unsupported defect-free monolayer hexagonal BN carrying a single hydrogen atom | HSE06-D3(BJ) on r²SCAN+rVV10 geometries (remark: r2SCAN+rVV10 missed the one such barrier measured; bonds of the sheet break open; partly strain, at r2SCAN+rVV10's lattice constant) | transition-state energy for permeation relative to the free atom 3.18 eV | energy relative to ½ H2 (at the transition state for passing through) 5.44 eV
single Al atom on freestanding pristine monolayer 1T-HfSe<sub>2</sub> | RPBE on r²SCAN+rVV10 geometries (remark: the same calculation in r2SCAN+rVV10 missed its lab check; may not be converged) | transition-state energy for penetration relative to the free atom 0.53 eV
one tantalum atom on free-standing monolayer 1H-MoSe<sub>2</sub> with oxygen in place of one selenium of the upper face | r²SCAN+rVV10 (remark: this method missed its lab check; the atom pulls one of the sheet's from its place) | transition-state energy for penetration relative to the free atom -3.59 eV | relative energy of the pass-through transition state (zero: Ta atom in its bulk) 4.72 eV | energy of the penetration transition state referenced to the adatom on the pristine sheet -1.08 eV
one Ta atom on free-standing monolayer 1H-WS2 with two neighbouring S vacancies in the upper face | RPBE on r²SCAN+rVV10 geometries (remark: the same calculation in r2SCAN+rVV10 missed its lab check; the highest hop lies on one face, not in the crossing) | transition-state energy for penetration relative to the free atom -1.41 eV | energy of the penetration transition state referenced to the adatom on the pristine sheet 0.13 eV
isolated Ti atom on a suspended pristine 1H-MoSe<sub>2</sub> monolayer | HSE06+rVV10 on r²SCAN+rVV10 geometries (remark: the same calculation in r2SCAN+rVV10 missed its lab check) | transition-state energy for penetration relative to the free atom -1.00 eV
one Ti atom on free-standing pristine monolayer 1H-MoS<sub>2</sub>, at 6% biaxial tension | rev-vdW-DF2 on r²SCAN+rVV10 geometries (remark: the same calculation in r2SCAN+rVV10 missed its lab check; may not be converged; the highest hop lies on one face, not in the crossing) | transition-state energy for penetration relative to the free atom -2.79 eV
Ir adatom on a free-standing 1T-PtS<sub>2</sub> monolayer with a nearest-neighbour S divacancy across the layer, one vacancy in the top and one in the bottom face | rev-vdW-DF2 on r²SCAN+rVV10 geometries (remark: the same calculation in r2SCAN+rVV10 missed its lab check; the empty opening is metastable) | transition-state energy for penetration relative to the free atom -4.06 eV | energy of the penetration transition state referenced to the adatom on the pristine sheet -0.15 eV
one Mo atom on unsupported monolayer h-BN with a hole formed by removing one N and its three neighbours, its 6 rim atoms replaced with O | r²SCAN+rVV10 (remark: this method missed its lab check; the top is a crossing of two electronic states) | transition-state energy for penetration relative to the free atom 0.71 eV | relative energy of the pass-through transition state (zero: Mo atom in its bulk) 6.70 eV | energy of the penetration transition state referenced to the adatom on the pristine sheet 0.96 eV
single Rh atom on freestanding pristine monolayer 1T-ZrS<sub>2</sub> | r²SCAN+rVV10 (remark: this method missed its lab check; may not be converged) | transition-state energy for penetration relative to the free atom -2.10 eV | relative energy of the pass-through transition state (zero: Rh atom in its bulk) 3.69 eV
isolated Na atom on free-standing monolayer octahedral (1T) PtSe<sub>2</sub> with one Pt site vacant | rev-vdW-DF2 on r²SCAN+rVV10 geometries (remark: the same calculation in r2SCAN+rVV10 missed its lab check) | transition-state energy for penetration relative to the free atom -1.33 eV | energy of the penetration transition state referenced to the adatom on the pristine sheet 0.16 eV
one Ir atom on free-standing monolayer GaS with one S vacancy in the upper face | r²SCAN+rVV10 (remark: this method missed its lab check; the highest hop lies on one face, not in the crossing) | transition-state energy for penetration relative to the free atom -1.67 eV | relative energy of the pass-through transition state (zero: Ir atom in its bulk) 5.92 eV | energy of the penetration transition state referenced to the adatom on the pristine sheet 1.60 eV
one H atom on free-standing graphene with a single C vacancy | r²SCAN+rVV10 (remark: not checked against measurements; roughly relaxed, and needn't be a minimum or a saddle) | energy relative to the free atom (held at the neck of the widest channel) -3.45 eV
W adatom on a free-standing 1T-TiS<sub>2</sub> monolayer with a nearest-neighbour S divacancy across the layer, one vacancy in the top and one in the bottom face | RPBE on r²SCAN+rVV10 geometries (remark: the same calculation in r2SCAN+rVV10 missed its lab check; the empty opening is metastable) | transition-state energy for penetration relative to the free atom -3.53 eV | energy of the penetration transition state referenced to the adatom on the pristine sheet 1.52 eV
Zr adatom on a free-standing 1T-SnS<sub>2</sub> monolayer containing a single top-layer S vacancy | rev-vdW-DF2 on r²SCAN+rVV10 geometries (remark: the same calculation in r2SCAN+rVV10 missed its lab check; may not be converged; the highest hop lies on one face, not in the crossing) | transition-state energy for penetration relative to the free atom -6.49 eV | energy of the penetration transition state referenced to the adatom on the pristine sheet 0.45 eV
Ta adatom on a free-standing 1T-PtSe<sub>2</sub> monolayer with a nearest-neighbour Se divacancy across the layer, one vacancy in the top and one in the bottom face | RPBE on r²SCAN+rVV10 geometries (remark: the same calculation in r2SCAN+rVV10 missed its lab check; may not be converged) | transition-state energy for penetration relative to the free atom -6.33 eV
Al adatom on a free-standing 1T-SnS<sub>2</sub> monolayer containing a single top-layer S vacancy | r²SCAN+rVV10 (remark: this method missed its lab check; may not be converged; the highest hop lies on one face, not in the crossing) | transition-state energy for penetration relative to the free atom -2.38 eV | relative energy of the pass-through transition state (zero: Al atom in its bulk) 1.36 eV | energy of the penetration transition state referenced to the adatom on the pristine sheet 1.24 eV